Computed values

Calculations on orthorhombic K₂TaNbO₆ [#44] (biaxial ε∥ = -1%, (010) plane) with DD-r²SCANH+SOC (remark: doubtful: the cell's symmetry or starting geometry may have kept it from a lower structure) yield a computed band gap of 3.65 eV. In experiments on unstrained KTa0.5Nb0.5O3 (alloy), the band gap is 3.6 eV. With r2SCAN, we obtain for tetragonal RbKZnO₂ [#107] a static permittivity of 6.6.